Computed values

PBEsol run on Cu2In (space group Cmcm), at 4 GPa finished: mean atomic volume = 14.2 Å³/atom